First-principles data

At the DFT-HSE06 level, a pair made of substitutional Sn on the Hf site and substitutional Ta on the Hf site in monoclinic HfO2 [P21/c] (charge 0, spin 1/2, about C1 symmetry, nucleus: Hf with 7 O at 2.05 to 2.24 Å, 3.96 Å from the atom with the most spin) (remark: this charge is never the stable one) shows a net unpaired spin inside the atomic Voronoi polyhedron of 0.006 electrons and a d-orbital spin population in the atom's PAW sphere of 0.005 electrons.